Simulation summary

pyrite-type MgTe2, (110) face, 5.0-Å-thick slab
functional: revTPSS
CBM depth below vacuum: 3.89 eV

Ti6CoCu (space group I4/mmm)
functional: r2SCAN+rVV10
D(E) averaged from about 0.2 eV below to about 0.2 eV above EF: 0.913 states/eV per atom

IrBiO4 (space group P2_1/c, no. 14)
functional: DFT (PBEsol)
lowest optical-branch frequency at the BZ center (negative for an imaginary mode): 56.74 cm⁻¹

InSbSe (space group Cm, no. 8), Te_Se defect (site 2 of 2), substitution level 1/12
functional: r2SCAN+D3(BJ)
substitution energy: 0.49 eV

ZrPd4Al3 (space group R-3m), (10-10) surface, 5.0 Å film
functional: HSE06 hybrid DFT
D(E) averaged from about 0.2 eV below to about 0.2 eV above EF: 0.296 states/eV per atom

D022 VPt3 (space group I4/mmm), Si substituting for V, 1 in 8
functional: HSE06 hybrid DFT
D(E) averaged from about 0.4 eV below to about 0.4 eV above EF: 0.572 states/eV per atom
near-EF spin polarization: 34.56 %
M_tot per cell: 8.357 Bohr magnetons
largest local magnetic moment (spin contribution): 1.942 Bohr magnetons

Nb4SnC2S (space group P-6m2)
functional: HISS
D(E) averaged from about 0.2 eV below to about 0.2 eV above EF: 0.325 states/eV per atom

NpB12 (space group Fm-3m, no. 225), C_B defect, doped with 8.33% carbon
functional: DFT (PBEsol)
remark: doubtful
D(E) averaged from about 0.4 eV below to about 0.4 eV above EF: 0.386 states/eV per atom
M_tot per cell: 2.391 Bohr magnetons
largest local magnetic moment (spin contribution): 2.140 Bohr magnetons